Hg4MnGa2Te8 (No. 119) was studied in r2SCAN+rVV10, where its enthalpy of formation equals -0.29 eV per atom.

Li2GeN2 (No. 122) was studied in r²SCAN, where its enthalpy of formation equals -0.57 eV per atom.

ZnSnC8O8N12H20Cl4 (No. 1) (spin-paired calculation) was studied in HSE06+D3, where its enthalpy of formation equals -0.69 eV per atom.

Within r2SCAN+rVV10, CdAlBO4 (I-4) is found to have an enthalpy of formation of -2.52 eV per atom.

Sr3(AsO4)2 (strontium orthoarsenate) (No. 167) (spin-paired calculation) was studied in r²SCAN, where its enthalpy of formation equals -2.52 eV per atom. In the lab, Sr3(AsO4)2 (R-3m) shows a formation enthalpy of -3317.1 kJ/mol (298 K).

Within r2SCANh, ZrSnNb2(PO4)6 (No. 146) is found to have an enthalpy of formation of -2.64 eV per atom.

Cd5SeS4 (No. 36) was studied in HSE06+D3, where its enthalpy of formation equals -0.73 eV per atom.

Within r²SCAN, Sr2Ir (No. 225) is found to have an enthalpy of formation of -0.11 eV per atom.